When Fr2Ga2Sb2O [No. 12] is calculated with r2SCAN+D3(BJ)-ATM, the calculated E_g (direct) is 0.716 eV.
We ran r2SCAN on NaRhSe2 [No. 164] and found that its calculated E_g (direct) is 1.079 eV.